{"compound": "amorphous In-Ga-Zn oxide (In:Ga:Zn = 3:1:2)", "system": "O atom (bonded to 2 In and 1 Ga; 2.56 Å from the defect) at an O vacancy holding two H (charge +2; as one H on metal and a hydroxyl; the missing O was bonded to 4 In; nearest metals In at 2.1 Å, In at 2.3 Å, In at 2.3 Å, In at 2.6 Å and Ga at 3.5 Å)", "method": "HSE06 on r2SCAN geometries", "remark": "such values missed their lab check; a learned potential made the glass", "quadrupole coupling C_Q of ¹⁷O [MHz]": 5.48}
{"compound": "amorphous ternary oxide containing indium and zinc in a mole ratio of 1 to 3", "system": "O atom (bonded to 3 In and 1 Zn; 3.52 Å from the defect) at interstitial H (charge +1; as a hydroxyl; nearest metals Zn at 2.3 Å, Zn at 2.5 Å, In at 2.6 Å, In at 2.9 Å and Zn at 2.9 Å)", "method": "LAK on r2SCAN geometries", "remark": "such values missed their lab check; a learned potential made the glass; includes a lasting rearrangement of the glass", "quadrupole coupling C_Q of ¹⁷O [MHz]": 2.10}
{"compound": "amorphous In-Zn oxide (In:Zn = 1:2)", "system": "O atom (bonded to 3 In and 1 Zn at 1.97 to 2.28 Å), defect-free, quenched sample 6", "method": "r2SCAN with semicore states", "remark": "such values missed their lab check; a learned potential made the glass", "quadrupole coupling C_Q of ¹⁷O [MHz]": -2.18}
{"compound": "amorphous ternary oxide containing indium and gallium in a mole ratio of 1 to 2", "system": "O atom (bonded to 3 In and 1 Ga; 3.74 Å from the defect) at an O vacancy (charge +2; the missing O was bonded to 2 In and 1 Ga; nearest metals Ga at 2.2 Å, In at 2.5 Å, Ga at 2.5 Å, In at 2.9 Å and In at 3.5 Å)", "method": "HSE06 on r2SCAN geometries", "remark": "such values missed their lab check; a learned potential made the glass; the sign means little, as η is near 1", "quadrupole coupling C_Q of ¹⁷O [MHz]": -2.42}
{"compound": "amorphous In-Ga-Zn oxide (In:Ga:Zn = 1:2:1)", "system": "O atom (bonded to 2 In, 1 Ga and 1 Zn; 3.27 Å from the defect) at interstitial H (charge -1; as H on metal; nearest metals Zn at 1.7 Å, Ga at 1.9 Å, Zn at 2.4 Å, Ga at 2.5 Å and In at 3.4 Å)", "method": "LAK on r2SCAN geometries", "remark": "such values missed their lab check; a learned potential made the glass; usually not the lowest form at this charge; the sign means little, as η is near 1", "quadrupole coupling C_Q of ¹⁷O [MHz]": -2.93}
{"compound": "amorphous multicomponent oxide with In, Ga and Zn cations in a mole ratio of 1:3:6", "system": "O atom (bonded to 2 In and 2 Zn; 2.88 Å from the defect) at an O vacancy holding two H (charge 0; as two H on metals; the missing O was bonded to 3 In and 1 Zn; nearest metals Zn at 2.3 Å, In at 2.3 Å, In at 2.4 Å, In at 2.5 Å and In at 3.0 Å)", "method": "r2SCAN", "remark": "such values missed their lab check; a learned potential made the glass; the sign means little, as η is near 1", "quadrupole coupling C_Q of ¹⁷O [MHz]": -1.96, "field-gradient asymmetry η": 0.90}
{"compound": "amorphous multicomponent oxide with In, Ga and Zn cations in a mole ratio of 3:2:1", "system": "O atom (bonded to 2 In and 1 Zn; 3.23 Å from the defect) at an O vacancy holding one H (charge -1; as H on metal; the missing O was bonded to 1 In, 1 Ga and 1 Zn; nearest metals In at 1.7 Å, Ga at 1.8 Å, Ga at 2.7 Å, Ga at 3.1 Å and In at 3.7 Å)", "method": "HSE06 on r2SCAN geometries", "remark": "such values missed their lab check; a learned potential made the glass; metals trap two of the electrons, and in HSE06 such forms are almost never as stable as charge +1; includes a lasting rearrangement of the glass", "quadrupole coupling C_Q of ¹⁷O [MHz]": 5.34}
{"compound": "amorphous ternary oxide containing gallium and zinc in a mole ratio of 1 to 5", "system": "O atom (bonded to 4 Zn at 1.91 to 2.08 Å), quenched, defect-free, sample ID 3", "method": "LAK on r2SCAN geometries", "remark": "such values missed their lab check; a learned potential made the glass", "quadrupole coupling C_Q of ¹⁷O [MHz]": -2.49}
{"compound": "amorphous ternary oxide containing gallium and zinc in a mole ratio of 1 to 1", "system": "O atom (bonded to 2 Ga and 2 Zn; 3.96 Å from the defect) at interstitial H (charge -1; as a hydroxyl; nearest metals Zn at 2.2 Å, Zn at 2.3 Å, Zn at 2.4 Å, Zn at 2.5 Å and Zn at 2.8 Å)", "method": "LAK on r2SCAN geometries", "remark": "such values missed their lab check; a learned potential made the glass; metals trap two of the electrons; includes a lasting rearrangement of the glass", "quadrupole coupling C_Q of ¹⁷O [MHz]": -1.82}
{"compound": "amorphous multicomponent oxide with In, Ga and Zn cations in a mole ratio of 3:1:1", "system": "O atom (bonded to 2 In and 2 Zn; 3.28 Å from the defect) at interstitial H (charge -1; as a hydroxyl; nearest metals Ga at 2.5 Å, In at 2.6 Å, In at 2.7 Å, Zn at 2.8 Å and In at 2.8 Å)", "method": "HSE06 on r2SCAN geometries", "remark": "such values missed their lab check; a learned potential made the glass; it may ionize in a larger cell; metals trap two of the electrons, and in HSE06 such forms are almost never as stable as charge +1", "quadrupole coupling C_Q of ¹⁷O [MHz]": 2.68}
{"compound": "amorphous ternary oxide containing indium and gallium in a mole ratio of 1 to 5", "system": "O atom (bonded to 3 Ga; 3.84 Å from the defect) at an O vacancy (charge +2; the missing O was bonded to 1 In and 2 Ga; nearest metals Ga at 2.4 Å, Ga at 2.6 Å, In at 2.6 Å, In at 3.0 Å and Ga at 3.1 Å)", "method": "HSE06 on r2SCAN geometries", "remark": "such values missed their lab check; a learned potential made the glass; includes a lasting rearrangement of the glass", "quadrupole coupling C_Q of ¹⁷O [MHz]": 4.19}
{"compound": "amorphous ternary oxide containing gallium and zinc in a mole ratio of 5 to 1", "system": "O atom (bonded to 3 Ga; 3.06 Å from the defect) at an O vacancy with one H 2.4 Å away (charge -1; as H on metal; the missing O was bonded to 2 Ga and 1 Zn; the metals nearest to the vacant site are Ga at 1.5 Å, Zn at 1.7 Å, Ga at 2.1 Å, Ga at 2.6 Å and Ga at 2.9 Å)", "method": "LAK on r2SCAN geometries", "remark": "such values missed their lab check; a learned potential made the glass; metals trap two of the electrons", "quadrupole coupling C_Q of ¹⁷O [MHz]": 5.26}
{"compound": "amorphous ternary oxide containing indium and zinc in a mole ratio of 1 to 5", "system": "O atom (bonded to 4 Zn; 2.87 Å from the defect) at interstitial H (charge -1; as H on metal; nearest metals Zn at 1.7 Å, Zn at 1.8 Å, Zn at 2.2 Å, Zn at 2.7 Å and Zn at 2.7 Å)", "method": "HSE06 on r2SCAN geometries", "remark": "such values missed their lab check; a learned potential made the glass; usually not the lowest form at this charge", "quadrupole coupling C_Q of ¹⁷O [MHz]": 2.37}
{"compound": "amorphous ternary oxide containing gallium and zinc in a mole ratio of 2 to 1", "system": "O atom (neighbours Ga at 1.86 Å (which has 4 O), Ga at 1.87 Å (4 O), Ga at 1.92 Å (4 O); 3.98 Å from the defect) at an O vacancy holding one H (charge +1; as H on metal; the missing O was bonded to 2 Ga and 1 Zn; nearest metals Ga at 1.7 Å, Zn at 2.0 Å, Ga at 2.5 Å, Zn at 2.9 Å and Ga at 3.1 Å)", "method": "LAK on r2SCAN geometries", "remark": "such values missed their lab check; a learned potential made the glass; includes a lasting rearrangement of the glass", "quadrupole coupling C_Q of ¹⁷O [MHz]": 5.25, "field-gradient asymmetry η": 0.36}
{"compound": "amorphous In-Ga-Zn oxide (In:Ga:Zn = 2:1:3)", "system": "O atom (bonded to 4 Zn; 2.96 Å from the defect) at interstitial H (charge -1; as H on metal; nearest metals Zn at 1.7 Å, Zn at 1.8 Å, Zn at 1.9 Å, Ga at 3.5 Å and In at 3.5 Å)", "method": "r2SCAN", "remark": "such values missed their lab check; a learned potential made the glass; usually not the lowest form at this charge; includes a lasting rearrangement of the glass; the sign means little, as η is near 1", "quadrupole coupling C_Q of ¹⁷O [MHz]": 1.92, "field-gradient asymmetry η": 0.91}
{"compound": "amorphous In-Ga-Zn oxide (In:Ga:Zn = 1:4:1)", "system": "O atom (bonded to 3 Ga; 3.44 Å from the defect) at interstitial H (charge -1; as H on metal; nearest metals Zn at 1.7 Å, Zn at 1.7 Å, Ga at 2.6 Å, Ga at 3.1 Å and In at 3.3 Å)", "method": "LAK on r2SCAN geometries", "remark": "such values missed their lab check; a learned potential made the glass; usually not the lowest form at this charge", "quadrupole coupling C_Q of ¹⁷O [MHz]": 5.76}
{"compound": "amorphous In-Ga-Zn oxide (In:Ga:Zn = 5:1:6)", "system": "O atom (bonded to 2 In and 2 Zn; 3.00 Å from the defect) at interstitial H (charge -1; as H on metal; nearest metals Zn at 1.7 Å, Zn at 1.8 Å, Zn at 2.9 Å, Zn at 2.9 Å and In at 3.1 Å)", "method": "LAK on r2SCAN geometries", "remark": "such values missed their lab check; a learned potential made the glass; usually not the lowest form at this charge; the sign means little, as η is near 1", "quadrupole coupling C_Q of ¹⁷O [MHz]": 2.54}
{"compound": "amorphous In-Ga-Zn oxide (In:Ga:Zn = 4:2:3)", "system": "O atom (bonded to 3 In and 1 Zn; 3.39 Å from the defect) at interstitial H (charge +1; as a hydroxyl; nearest metals In at 2.6 Å, In at 2.7 Å, In at 2.8 Å, In at 2.9 Å and Ga at 3.1 Å)", "method": "LAK on r2SCAN geometries", "remark": "such values missed their lab check; a learned potential made the glass", "quadrupole coupling C_Q of ¹⁷O [MHz]": -2.31}
{"compound": "Ga2O3 with an amorphous structure", "system": "O atom (bonded to 3 Ga at 1.85 to 1.88 Å) (the lower in coupling of 2 such), quenched, defect-free, sample ID 8", "method": "LAK on r2SCAN geometries", "remark": "such values missed their lab check; a learned potential made the glass", "quadrupole coupling C_Q of ¹⁷O [MHz]": 4.54}
{"compound": "amorphous ternary oxide containing indium and gallium in a mole ratio of 1 to 1", "system": "O atom (bonded to 3 In and 1 Ga; 3.69 Å from the defect) at interstitial H (charge -1; as a hydroxyl; nearest metals Ga at 2.3 Å, Ga at 2.6 Å, In at 2.6 Å, Ga at 2.6 Å and In at 2.7 Å)", "method": "LAK on r2SCAN geometries", "remark": "such values missed their lab check; a learned potential made the glass; metals trap two of the electrons, and in HSE06 such forms are almost never as stable as charge +1; includes a lasting rearrangement of the glass", "quadrupole coupling C_Q of ¹⁷O [MHz]": 1.92}
{"compound": "amorphous ternary oxide containing indium and gallium in a mole ratio of 2 to 1", "system": "O atom (bonded to 2 In and 2 Ga; 2.91 Å from the defect) at interstitial H (charge +1; as a hydroxyl; nearest metals In at 2.5 Å, In at 2.6 Å, In at 2.8 Å, Ga at 2.9 Å and In at 3.0 Å)", "method": "r2SCAN", "remark": "such values missed their lab check; a learned potential made the glass; includes a lasting rearrangement of the glass", "quadrupole coupling C_Q of ¹⁷O [MHz]": 2.13, "field-gradient asymmetry η": 0.28}
{"compound": "non-crystalline InGaZnO4 formed by cooling at 3 kelvin per picosecond", "system": "O atom (bonded to 2 In and 2 Ga; to 2 In and 1 Ga without the defect; 2.59 Å from the defect) at interstitial H (charge -1; as H on metal; nearest metals Ga at 1.8 Å, In at 1.9 Å, Ga at 2.6 Å, In at 2.8 Å and Zn at 3.5 Å)", "method": "LAK on r2SCAN geometries", "remark": "such values missed their lab check; a learned potential made the glass; usually not the lowest form at this charge; includes a lasting rearrangement of the glass", "quadrupole coupling C_Q of ¹⁷O [MHz]": -2.32}
{"compound": "amorphous Ga-Zn oxide (Ga:Zn = 1:2)", "system": "O atom (bonded to 1 Ga and 3 Zn at 1.84 to 2.18 Å), defect-free, quenched sample 3", "method": "LAK on r2SCAN geometries", "remark": "such values missed their lab check; a learned potential made the glass; the sign means little, as η is near 1", "quadrupole coupling C_Q of ¹⁷O [MHz]": 2.79}
{"compound": "amorphous multicomponent oxide with In, Ga and Zn cations in a mole ratio of 10:1:1", "system": "O atom (bonded to 3 In; to 4 In without the defect; 2.92 Å from the defect) at an O vacancy (charge +2; the missing O was bonded to 3 In and 1 Ga; nearest metals Ga at 2.2 Å, In at 2.3 Å, In at 2.8 Å and Ga at 3.9 Å)", "method": "HSE06 on r2SCAN geometries", "remark": "such values missed their lab check; a learned potential made the glass; includes a lasting rearrangement of the glass", "quadrupole coupling C_Q of ¹⁷O [MHz]": -4.43}
{"compound": "amorphous In-Zn oxide (In:Zn = 1:1)", "system": "O atom (bonded to 4 Zn; 3.52 Å from the defect) at an O vacancy (charge +2; the missing O was bonded to 1 In and 3 Zn; nearest metals In at 1.9 Å, Zn at 2.2 Å, Zn at 2.6 Å, Zn at 3.0 Å and Zn at 3.3 Å)", "method": "HSE06 on r2SCAN geometries", "remark": "such values missed their lab check; a learned potential made the glass; includes a lasting rearrangement of the glass", "quadrupole coupling C_Q of ¹⁷O [MHz]": 2.34}
{"compound": "amorphous multicomponent oxide with In, Ga and Zn cations in a mole ratio of 1:1:4", "system": "O atom (bonded to 2 In and 2 Zn; 3.07 Å from the defect) at an O vacancy holding two H (charge 0; as two H on metals; the missing O was bonded to 1 In, 1 Ga and 2 Zn; nearest metals Ga at 1.8 Å, Zn at 2.1 Å, In at 2.4 Å, Zn at 2.6 Å and Ga at 3.3 Å)", "method": "HSE06 on r2SCAN geometries", "remark": "such values missed their lab check; a learned potential made the glass; the sign means little, as η is near 1", "quadrupole coupling C_Q of ¹⁷O [MHz]": 2.50}
{"compound": "amorphous multicomponent oxide with In, Ga and Zn cations in a mole ratio of 2:3:1", "system": "O atom (bonded to 2 Ga and 1 Zn; to 1 In, 2 Ga and 1 Zn without the defect; 2.82 Å from the defect) at interstitial H (charge -1; as H on metal; nearest metals Ga at 1.6 Å, In at 1.9 Å, Ga at 2.9 Å, In at 3.3 Å and Ga at 3.4 Å)", "method": "LAK on r2SCAN geometries", "remark": "such values missed their lab check; a learned potential made the glass; usually not the lowest form at this charge; includes a lasting rearrangement of the glass", "quadrupole coupling C_Q of ¹⁷O [MHz]": 3.77}
{"compound": "amorphous ternary oxide containing indium and zinc in a mole ratio of 2 to 1", "system": "O atom (bonded to 3 In and 1 Zn; 3.15 Å from the defect) at an O vacancy (charge +2; the missing O was bonded to 4 In and 1 Zn; nearest metals In at 2.3 Å, In at 2.3 Å, Zn at 2.4 Å, In at 2.4 Å and In at 2.5 Å)", "method": "LAK on r2SCAN geometries", "remark": "such values missed their lab check; a learned potential made the glass", "quadrupole coupling C_Q of ¹⁷O [MHz]": -2.89}
{"compound": "amorphous ternary oxide containing indium and zinc in a mole ratio of 5 to 1", "system": "O atom (bonded to 3 In; to 4 In without the defect; 2.51 Å from the defect) at an O vacancy (charge 0; the missing O was bonded to 3 In; nearest metals In at 1.7 Å, In at 1.8 Å, In at 2.1 Å, In at 3.5 Å and In at 3.8 Å)", "method": "r2SCAN", "remark": "such values missed their lab check; a learned potential made the glass; it may ionize in a larger cell", "quadrupole coupling C_Q of ¹⁷O [MHz]": 3.42, "field-gradient asymmetry η": 0.33}
{"compound": "amorphous In-Ga-Zn oxide (In:Ga:Zn = 2:1:1)", "system": "O atom (bonded to 3 In and 1 Zn; to 2 In and 1 Zn without the defect; 2.90 Å from the defect) at interstitial H (charge -1; as H on metal; nearest metals In at 1.8 Å, In at 2.7 Å, Zn at 2.8 Å, Zn at 2.9 Å and Zn at 3.5 Å)", "method": "r2SCAN", "remark": "such values missed their lab check; a learned potential made the glass; usually not the lowest form at this charge", "quadrupole coupling C_Q of ¹⁷O [MHz]": 3.93, "field-gradient asymmetry η": 0.70}
{"compound": "amorphous In-Ga-Zn oxide (In:Ga:Zn = 4:1:1)", "system": "O atom (bonded to 4 In; 3.07 Å from the defect) at an O vacancy with one H 4.2 Å away (charge -1; as H on metal; the missing O was bonded to 1 In and 2 Ga; the metals nearest to the vacant site are Zn at 1.7 Å, In at 1.8 Å, In at 2.3 Å, In at 2.4 Å and Ga at 3.5 Å)", "method": "LAK on r2SCAN geometries", "remark": "such values missed their lab check; a learned potential made the glass; metals trap two of the electrons, and in HSE06 such forms are almost never as stable as charge +1", "quadrupole coupling C_Q of ¹⁷O [MHz]": -1.83}
{"compound": "amorphous In-Ga-Zn oxide (In:Ga:Zn = 2:1:2)", "system": "O atom (bonded to 1 Ga and 2 Zn; to 1 In, 1 Ga and 2 Zn without the defect; 3.36 Å from the defect) at an O vacancy with one H 2.1 Å away (charge -1; as H on metal; the missing O was bonded to 3 In and 1 Zn; the metals nearest to the vacant site are Zn at 1.7 Å, In at 1.7 Å, In at 2.1 Å, In at 2.6 Å and Zn at 3.6 Å)", "method": "HSE06 on r2SCAN geometries", "remark": "such values missed their lab check; a learned potential made the glass; it may ionize in a larger cell; metals trap two of the electrons, and in HSE06 such forms are almost never as stable as charge +1; the sign means little, as η is near 1", "quadrupole coupling C_Q of ¹⁷O [MHz]": 2.95}